First-principles data

r²SCAN predicts that FeRuP$_{2}$ in P2$_{1}$/m has a magnetic moment per atom of 0.1 μB/atom.

HSE06 gives AgCa$_{2}$LiCl$_{6}$ in R3 (at 2 GPa) an E$_{onset}$ (α = 10 μm⁻¹) of 6.853 eV, a reflectance (589 nm) of 7.327 %, a RI at 589 nm of 1.742, a 589 nm extinction coefficient of 0.000, a RI at 193 nm of 2.163 and a 193 nm extinction coefficient of 0.054.

r2SCAN+rVV10 predicts that VTe$_{2}$ in P6$_{3}$mc (at 2 GPa) (remark: doubtful) has a largest local spin magnetic moment μ$_{spin}$ of 1.550 Bohr magnetons.

r²SCAN predicts that HfNi$_{6}$Ge$_{4}$ in P-6m2 has a bulk modulus B$_{0}$ of 181 GPa.

r²SCAN gives Ag$_{4}$PdCa$_{5}$ in P4/mmm a unit-cell edge length a of 3.640 Å, a unit-cell parameter c of 18.34 Å, a density of 5.044 g/cm³, a mean NN distance of 3.148 Å, a shortest Pd nearest-neighbour distance of 3.075 Å and a maximum first-shell bond length around palladium of 3.075 Å.

HSE06 predicts that AlZnAgSe$_{3}$ in Cc has a formation energy per atom of -0.8 eV atom⁻¹.

r²SCAN gives RbIF in I4/mmm (remark: doubtful: two programs disagree under PBEsol) a ν$_{H}$ of 0.391.

PBEsol predicts that ZrLa$_{4}$N$_{5}$ in I4/m has a D(E) averaged from about 0.2 eV below to about 0.2 eV above E$_{F}$ of 0.207 states/eV per atom, a Hill shear modulus of 75.78 GPa, an isotropic Young's modulus in the Voigt–Reuss–Hill (VRH) scheme of 193.3 GPa, an elastic constant C$_{11}$ of 251.1 GPa, an elastic constant C$_{12}$ of 98.89 GPa and an elastic constant C$_{13}$ of 89.86 GPa.

HSE06 predicts that BaSrGeS4 in P21/m (-2.4% uniaxial strain along [100]) has a unit-cell edge length a of 6.649 Å, a lattice parameter b of 6.823 Å, a unit-cell parameter c of 8.642 Å, a density of 3.801 g/cm³, a mean NN distance of 2.449 Å and a shortest S nearest-neighbour distance of 2.193 Å.

r²SCAN gives NaAg3HfTe4 in P-43m a calculated band-gap energy of 2.0 eV.

r²SCAN predicts that Pd3Si4 in C2/m (+3% biaxial strain in the (100) plane) (remark: doubtful) has a strain energy E$_{s}$ of 20.05 meV/atom.

HSE06+D3(BJ) predicts that C$_{16}$H$_{10}$ZnN$_{4}$O$_{2}$ in P-1 (remark: doubtful: the cell isn't fully relaxed) has a calculated band-gap energy of 3.5 eV.

r2SCAN+D3(BJ) gives Mg$_{4}$NaBa$_{3}$ in P4/mmm (same cell size and shape as Ba$_{3}$SrMg$_{4}$) a D(E) averaged from about 0.2 eV below to about 0.2 eV above E$_{F}$ of 0.883 states/eV per atom.

PBEsol+D3 predicts that HgCuLuAs$_{2}$ in P3m1 has a calculated band-gap energy of 0.0 eV.

PBEsol predicts that CoPuC$_{2}$ in Amm2 (+0.75% (001) biaxial strain) (remark: without LO-TO splitting) has a highest-frequency Γ mode without LO–TO splitting of 1215 cm-1.

CHGNet 0.3.0 (machine-learned potential) predicts that Bi$_{2}$MnSr$_{3}$O$_{9}$ in P-3m1 has a lowest zone-center optical phonon frequency (negative if imaginary) of -214.1 cm-1.

HSE06 gives V$_{2}$MgO$_{5}$ in Cmcm (under uniaxial strain of +2.4% in the [001] direction) a magnetic moment per atom of 0.2 μB/atom.

DD-r2SCANH predicts that vacancy-ordered double perovskite Rb2SeBr6 in Fm-3m (+2.4% uniaxial strain along [111], other dimensions held) has a calculated band-gap energy of 3.5 eV.

PBEsol gives ZnAu$_{2}$MgBa in C2 an atomic volume of 23 Å³/atom.

PBEsol gives Ni$_{8}$In$_{4}$Co in C2/m an atomic volume of 13 Å³/atom.

PET-OMat-S (machine-learned potential) gives LaPt4ZnGa2 in R-3m an elastic constant C$_{44}$ of 38.45 GPa, a ν$_{H}$ of 0.364, a v$_{L}$ (polycrystal) of 3.687 km s⁻¹, a speed of sound (shear waves, polycrystal) of 1.706 km s⁻¹ and a Debye temperature from elastic constants of 217.8 K.

r²SCAN gives Mo$_{2}$W$_{3}$ in Fmmm a maximum first-shell bond length around tungsten of 2.747 Å.

WC predicts that tetragonal WO$_{3}$ in P4/ncc (+1.5% axial strain along [001] at fixed cross-section) has an electron band mass of 0.24 mₑ. In the lab, unstrained WO3 (P21/c) shows an electron mass of 0.9 m_e (298 K, approximate value).

PET-OMat-S (machine-learned potential) gives RuTiSrBaO$_{6}$ in F-43m (under uniaxial strain of +3% in the [111] direction) an atomic volume of 13 Å³/atom.